| formula | symmetry | case | functional | result | measured |
|---|---|---|---|---|---|
| ordered TaAs0.5P0.5 | Imm2 | (001)-plane biaxial strain: -1% | PBE | density of states within about 0.2 eV of the Fermi level 0.138 states/eV per atom; energy relative to the unstrained cell 3.795 meV/atom; mean in-plane stress, positive in tension -3.594 GPa | - |
| NiRuSi2 | P4/mmm | - | PW91 | density of states within about 0.2 eV of the Fermi level 0.341 states/eV per atom; mean Fermi velocity 4.798 10⁵ m/s | - |
| fcc palladium | - | at a pressure of 6 GPa | r²SCAN+SOC | density of states within about 0.2 eV of the Fermi level 1.955 states/eV per atom; mean Fermi velocity 2.983 10⁵ m/s | - |
| Zr2CN | P4/mmm | at the lattice parameters of Ti2CN | r2SCAN | density of states within about 0.2 eV of the Fermi level 0.202 states/eV per atom; mean Fermi velocity 9.209 10⁵ m/s | - |
| InAuS2 | P3m1 | - | r2SCAN | density of states within about 0.2 eV of the Fermi level 0.161 states/eV per atom | - |
| AlHf5SiC3 | R3m | - | PBEsol | density of states within about 0.2 eV of the Fermi level 0.309 states/eV per atom | - |
| SnAl2SrO6 | P4/mmm | at a pressure of 8 GPa | PBEsol | density of states within about 0.2 eV of the Fermi level 0.210 states/eV per atom | - |
| TiVTa2Si4 | Pmm2 | shear strain of +2.25% between the [010] and [001] directions | SCAN | density of states within about 0.2 eV of the Fermi level 0.425 states/eV per atom | - |
| Zr2Zn | I4/mmm | at the lattice parameters of AuZr2 | LDA | density of states within about 0.2 eV of the Fermi level 1.126 states/eV per atom; mean Fermi velocity 3.156 10⁵ m/s | - |
| PbTiBa2O6 | P4/mmm | at a pressure of 2.5 GPa | PW91 | density of states within about 0.2 eV of the Fermi level 0.031 states/eV per atom | - |
| δ-SnAu | - | - | LAK | density of states within about 0.2 eV of the Fermi level 0.309 states/eV per atom; mean Fermi velocity 11.87 10⁵ m/s | - |
| Al2CdSiO6 | P-6m2 | - | RPBE | density of states within about 0.2 eV of the Fermi level 0.057 states/eV per atom | - |
| MnRuCo2Pb2 | P-3m1 | +1.5% uniaxial strain along [1-100] | PBEsol | density of states within about 0.2 eV of the Fermi level 0.575 states/eV per atom; spin polarisation near the Fermi level 20.98 %; largest spin moment on one atom 3.514 μB | - |
| BiRuAl2O6 | R3 | at 5 GPa | WC | density of states within about 0.2 eV of the Fermi level 0.415 states/eV per atom; spin polarisation near the Fermi level -91.30 %; largest spin moment on one atom 0.732 μB | - |
| WSi | Cmmm | - | optB88-vdW | density of states within about 0.2 eV of the Fermi level 0.628 states/eV per atom | - |
| cubic perovskite lanthanum ferrite | - | - | r²SCAN+rVV10 | density of states within about 0.2 eV of the Fermi level 0.310 states/eV per atom; spin polarisation near the Fermi level -37.73 %; largest spin moment on one atom 3.575 μB | LaFeO3 (Pnma): ordered moment 4.6 μB (for Fe) |